Computed values

formula; space group; system; method; remark; result
bare Ru(0001); -; "reaction MoO2Cl2 → MoO2Cl2* (between the inhibitors) at a full inhibitor layer of ethanol (bound by EtOH → C2H5O* + ½ H2; 5.7 per nm²), less one molecule per cell,, 1.57 nm² cell, gas at 10 Pa"; transition-state theory on rev-vdW-DF2//r²SCAN+rVV10; "not checked against measurements; from a constrained structure, not a true saddle; the adsorbed precursor is ionized, so this holds only at about one per cell; the inhibitors move aside, over an unknown barrier; the product can fall back, so it assumes a further step that takes 1 s; the top may be a constrained point on the way into the layer; with estimated vibrations"; "log10 of the net rate per site in s⁻¹ at 250 °C, ignoring competing reactions 3.4; log10 of the net rate per site in s⁻¹ at 400 °C, ignoring competing reactions 0.2; log10 of the net rate per site in s⁻¹ at 550 °C, ignoring competing reactions -2.3"
isolated neutral Be–Hg atom pair; -; lowest electronic state found, classical scattering, repulsive part of the potential, Be projectile on a stationary Hg target, lab-frame energy; scalar-relativistic r²SCAN; not checked against measurements; "cross-section for nuclear stopping at an energy of 104 eV 22.6 eV Å²; cross-section for nuclear stopping at an energy of 313 eV 37.9 eV Å²; cross-section for nuclear stopping at an energy of 1045 eV 57.7 eV Å²; cross-section for nuclear stopping at an energy of 3135 eV 76.0 eV Å²"
a single Cu adatom on two layers of pseudomorphic Ag on Mo(110); -; -; transition-state theory on RPBE with r²SCAN+rVV10's prefactor; "not checked against measurements; the added element's arrangement is assumed; the prefactor is assumed, and may be tenfold off"; "rate constant kex(25 °C) per path for exchange with a surface atom 770000 s⁻¹; rate constant kex(100 °C) per path for exchange with a surface atom 1.6e+07 s⁻¹; rate constant kex(250 °C) per path for exchange with a surface atom 5.3e+08 s⁻¹; rate constant kex(400 °C) per path for exchange with a surface atom 3.7e+09 s⁻¹"
reaction Zr(CH2)* → Zr* + CH2* on Si-terminated ZrSi2(021) (axes c < a < b); -; -; harmonic transition-state theory on optB88-vdW//rev-vdW-DF2; the same calculation in rev-vdW-DF2 missed its lab check on barriers; "log10 of the forward rate constant in s⁻¹ at 200 °C 4.6; log10 of the forward rate constant in s⁻¹ at 300 °C 6.1; log10 of the forward rate constant in s⁻¹ at 400 °C 7.1; base-10 logarithm of the per-site reverse rate constant in s⁻¹ at 300 °C and unit coverages 5.2"
a Ge dangling bond (backed by two O and one Ge) near the interface of GeO2 on Ge(001) (model 2); -; 1.2 Å into the amorphous GeO2 from interface 1; r2SCAN meta-GGA; "one site in one model; one charge is only metastable; the same calculation in HSE06 missed its lab check"; (+1/0) charge transition level above the Ge VBM 0.31 eV
pair of neutral V atoms in vacuum; -; state: lowest found, energy reference: free atoms; scalar-relativistic MP2; "not checked against measurements; far from CCSD(T), as second order isn't enough"; interaction potential at an internuclear distance of 1.6 Å -14.18 eV
MeNH2 adsorbed on Si(100)-(2×1), with one OH and one H on each dimer, and every OH on the same side of the row; -; molecular adsorption, coverage 0.85 nm⁻²; HSE06-D3//r²SCAN+rVV10; not checked against measurements; ΔE_ads (negative means binding) -0.80 eV
a-In–Ga–Zn–O with cation ratio In:Ga:Zn = 2:2:1; -; "In atom (bonded to 5 O; 2.60 Å from the defect) at interstitial H (charge +1; as a hydroxyl; nearest metals In at 2.4 Å, In at 2.6 Å, Ga at 2.7 Å, In at 3.1 Å and In at 3.3 Å)"; HSE06 on r²SCAN geometries; "such values missed their lab check, which had only other elements; a learned potential made the glass; includes a lasting rearrangement of the glass"; ¹¹⁵In NMR quadrupolar coupling parameter C_Q 238 MHz
zinc blende ZnSe; -; Ta_Zn center; HSE06 hybrid DFT; "spin-orbit coupling matters here, and is left out; less sure for a partly filled d or f shell; the host's gap may be too narrow"; "trap level Et − Ev (2+/3+) 0.42 eV; trap depth Ec − Et (2+/3+) 2.00 eV; trap level Et − Ev (+/2+) 0.86 eV; trap depth Ec − Et (+/2+) 1.56 eV"
gas-phase dissociation SnF4(py)⁻ → SnF3(py) + F⁻; -; py: pyridine; ωB97M-V//ωB97X-D3(BJ); not checked against measurements; dissociation energy (T = 0 K) 2.89 eV
oxygen vacancy in TiN(001)/m-HfO2(010)/TiN(001) stack with 3.7 extra O atoms per nm²; -; distance to the outermost electrode plane 4.3 Å, interface 1, in HfO2 (monoclinic), coordination 4 Hf, sheet density 9.4×10¹³ cm⁻²; HSE06 hybrid DFT; "one site in one model; includes a wider rearrangement of the stack; only its sign was checked against measurements"; electron injection barrier shift (positive = EWF increase) -0.13 eV
bare Cu(111); -; Mo(CO)6 adsorbed, 0.88 nm² cell, gas at 10 Pa; transition-state theory on rev-vdW-DF2//r²SCAN+rVV10; this method missed its lab check on desorption; log10 of the equilibrium site occupancy (fraction of sites) by the intact molecule at 250 °C, neglecting reactions -13.1
amorphous InGaZnO4 with a low mass density of 5.53 g cm⁻³; -; "In atom (bonded to 5 O; 2.67 Å from the defect) at interstitial H (charge +1; as a hydroxyl; nearest metals Ga at 2.4 Å, Ga at 2.5 Å, In at 2.7 Å, Ga at 2.8 Å and In at 3.5 Å)"; HSE06 on r²SCAN geometries; "such values missed their lab check, which had only other elements; a learned potential made the glass"; ¹¹⁵In NMR quadrupolar coupling parameter C_Q 297 MHz
adsorbed B2H6 on a bare β-Ga2O3 (010) surface; -; molecular adsorption, coverage 0.73 nm⁻²; r²SCAN+rVV10; "the surface is metastable, as it has a lower form; at best metastable, as a reacted form is lower in r2SCAN+rVV10"; "surface deformation energy 0.11 eV; adsorbate strain energy (distortion/interaction analysis) 0.06 eV; interaction energy between the distorted adsorbate and distorted surface -0.93 eV; nonlocal correlation contribution to the adsorption energy (dispersion) -0.23 eV"
the reaction SiF3CH3* → SiF2CH3* + F* on Si-terminated PtSi(011) (axes b < a < c); -; -; harmonic transition-state theory on optB88-vdW//rev-vdW-DF2; the same calculation in rev-vdW-DF2 missed its lab check on barriers; "log10 of the forward rate constant in s⁻¹ at 200 °C 1.0; log10 of the forward rate constant in s⁻¹ at 300 °C 2.9; log10 of the forward rate constant in s⁻¹ at 400 °C 4.2; base-10 logarithm of the per-site reverse rate constant in s⁻¹ at 300 °C and unit coverages -4.4; log10 of the reaction probability per incident gas molecule at 300 °C -9.4"
W; Im-3m; Co on W's site; r2SCAN meta-GGA; -; "local magnetic moment on the solute atom 1.9 μ_B; defect-induced magnetic moment change ΔM 2.4 μ_B"
surface reaction Ni(CH2CHCH2)(CH2CHCH)_ads → Ni(CH2CHCH2)_ads + CH2CHCH_ads over Ni(111); -; -; optB88-vdW//rev-vdW-DF2; this method puts whole depositions too far uphill; reaction energy with each species adsorbed separately 0.30 eV
clean Pt(111) surface; -; "tricarbonyl(trimethylenemethane)ruthenium adsorbed on a full inhibitor layer of ethanol (bound by EtOH → C2H5O* + ½ H2; 4.2 per nm²), less one molecule per cell,, surface cell area 1.67 nm², p = 10 Pa"; transition-state theory on optB88-vdW//r²SCAN+rVV10; "not checked against measurements; with estimated vibrations"; log10 of the equilibrium site occupancy (fraction of sites) by the intact molecule at 250 °C, neglecting reactions -6.8
hydroxylated rutile SnO2(110), with 4.7 terminal OH and 4.7 bridging OH per nm², after adsorbing 1.6 HF per nm²; -; removal of one surface atom as H2O(g), cell area 1.29 nm²; rev-vdW-DF2//r²SCAN+rVV10; "not checked against measurements; an upper bound; sensitive to the slab's thickness"; energy required for removal at the least strongly held site found, any ligands being taken from the surface 0.73 eV
bixbyite In2O3; Ia-3; Bi on In's site, in its lowest form at each charge; HSE06 hybrid DFT; not checked against measurements; "ΔEf (q = 0) at a hydrostatic volume change ΔV/V0 = -1.5% 155 meV; ΔEf (q = 0) at a hydrostatic volume change ΔV/V0 = +1.5% -150 meV; ΔEf at -2% biaxial strain in the (001) plane, lowest-energy defect orientation, q = 0 190 meV; ΔEf at +2% biaxial strain in the (001) plane, lowest-energy defect orientation, q = 0 -224 meV; change in defect formation energy at -1% strain under uniaxial stress along [110] for charge state 0, most favorable orientation 11 meV; change in defect formation energy at +1% strain under uniaxial stress along [110] for charge state 0, most favorable orientation -55 meV"
4H-SiC; P63mc; Mn on Si's site, 4H polytype, charge +1, spin 1, on the hexagonal site of Si, about C3v symmetry, nucleus: C with 4 Si at 1.87 to 1.90 Å, 3.61 Å from the atom with the most spin, mean of 3 alike; DD-PBE0 on HSE06 geometries; may be spin-contaminated; "¹³C isotropic hyperfine parameter a_iso 0.63 MHz; axial component b of the carbon-13 hyperfine tensor (A∥ = a + 2b) 0.53 MHz; net spin within the atom's Voronoi cell 0.000 electrons"
*CH3C(CH2)(CH3)N → *CH3C(CH2)CH3 + *N on Al3Ta(110) (Al-terminated); -; -; RPBE//rev-vdW-DF2; not checked against measurements; reaction energy with each species adsorbed separately 0.03 eV
CaIrSn2; Cmcm; r2SCAN-relaxed structure, a < c < b; PBEsol + Boltzmann transport with a constant mean free path; the same calculation in r2SCAN missed its lab check; "ordinary Hall coefficient for B ∥ a and ωcτ ≪ 1 at 295 K (RH < 0 for electrons) 0.287 ×10⁻¹⁰ m³/C; ordinary Hall coefficient R0 at 295 K in a weak field parallel to b (negative for electron-like carriers) 7.98 ×10⁻¹⁰ m³/C; ordinary weak-field Hall coefficient at 295 K with the field along the c axis (negative for electron-like carriers) 2.81 ×10⁻¹⁰ m³/C; directionally averaged low-field Hall coefficient R0 at T = 295 K 3.69 ×10⁻¹⁰ m³/C"
GaN (wurtzite), Gd content 8.33% of cation sites; -; (0001)-oriented film at +3% biaxial strain, single Ga44Gd4N48 special quasirandom structure, lowest unconstrained polarization-switching path found for 48 formula units; HSE06 on r²SCAN+rVV10 geometries; 4f levels left out; theoretical energy band gap (at the transition state) 2.56 eV
the gas-phase dissociative electron attachment e⁻ + MoCl2(OEt) → MoCl(OEt) + Cl⁻; -; -; B2GP-PLYP-D3(BJ)//ωB97X-D3(BJ); not checked against measurements; thermochemical threshold at 0 K 0.76 eV
YAl3N4; Cm; Cu_Y center, ordered phase of the alloy; r2SCAN meta-GGA; the spin is unsure; "N_unpaired (q = +4) 0.0; N_unpaired (q = 0) 2; N_unpaired (q = -1) 1; N_unpaired (q = -2) 0.0; Cu local moment for q = 0 (PAW sphere) 0.67 μ_B; Cu local moment for q = -1 (PAW sphere) 0.48 μ_B"
gas-phase ion-pair formation e⁻ + Ru(allyl)Br(CO)3 → RuBr(CO)3⁻ + allyl⁺ + e⁻; -; -; PBE0-D3(BJ)//ωB97X-D3(BJ); not checked against measurements; thermochemical threshold at 0 K 7.86 eV
face-centered cubic gold; -; diffusion of the Ge_Au-Va_Au complex, path: the lowest for long-range travel; DFT (PBEsol); "a rival form or path lies close; this method missed its lab check"; "migration energy Em at ΔV/V0 = -1.5% (hydrostatic) 0.552 eV; migration energy Em at ΔV/V0 = +1.5% (hydrostatic) 0.486 eV; Em at -2% biaxial (111) in-plane strain, most favourable orientation 0.479 eV; Em at +2% biaxial (111) in-plane strain, most favourable orientation 0.455 eV; diffusion barrier for the most favourable orientation under uniaxial [100] loading, strain -1% 0.505 eV; diffusion barrier for the most favourable orientation under uniaxial [100] loading, strain +1% 0.481 eV"
cubic STO; Pm-3m; Cu_i center; DD-RSH-CAM; "a lower state may be missing; this method missed its lab check on levels"; "zero-phonon transition energy for hole capture by the q = +1 defect 3.55 eV; lattice relaxation energy for hole capture by the +1 charge state 1.58 eV; ⟨ħω⟩ (h⁺ capture, initial q = +1) 64 meV; Huang–Rhys factor S (lower bound, hole capture, q = +1) 24.6; classical activation energy for non-radiative capture of a hole by the defect with charge +1 0.62 eV; PL peak position for radiative hole capture by the +1 charge state 1.97 eV"
Al3Sc; Pm-3m; free-standing 1.73 nm diameter [100] nanowire, 56 atoms per repeat, as Al42Sc14, 300 K, current along the wire; RPBE on rescaled r²SCAN geometries; not checked against measurements; "G_ball 10.4 G₀; ballistic conductance per unit cross-sectional area 0.337 ×10¹⁵ S/m²; ballistic conductance per unit area normalised by its bulk value 0.588; conductivity normalised by its bulk value at the same constant τ 0.346"
substitutional Ti–S vacancy complex, with Ti at the Mo site, in freestanding monolayer 2H-MoS2; -; -; rev-vdW-DF2; such values missed their lab check; "trap level Et − Ev (2-/-) 1.74 eV; trap depth Ec − Et (2-/-) -0.01 eV; ε(-1/-2) − E_vac -4.42 eV"
H3PO4-mediated Si–N bond cleavage in the Si(NH2)2(OH)-N(SiH3)2 cluster model of SiN_x in water; -; 3 added explicit waters, c(etchant) = 1 mol/L, along the associative path; LC-ωPBE-D3(BJ)/SMD//B3LYP-D4; "this method missed its lab check; probably overstates the barrier, as another protonated group would leave first; ωB97M-V's Si-N barriers are far below those from measured etch rates"; "ΔG‡(25 °C, largest rise from reactants or any earlier minimum, incl. off-path) 49.6 kJ/mol; log10(k_Eyring/s⁻¹) per bond at 25 °C with 1 mol/L etchant 4.1"